Simulation summary

- zinc-blende ZnSe (space group F-43m), Sn on Se's site: DD-RSH-CAM shortest Sn–Se bond length, q = +4 2.74 Å, magnitude of the Sn displacement from its lattice site for defect charge +4 1.71 Å, shortest Sn–Se bond length, q = +3 2.78 Å, magnitude of the Sn displacement from its lattice site for defect charge +3 1.28 Å, shortest Sn–Zn bond length, q = +1 2.76 Å, magnitude of the Sn displacement from its lattice site for defect charge +1 0.02 Å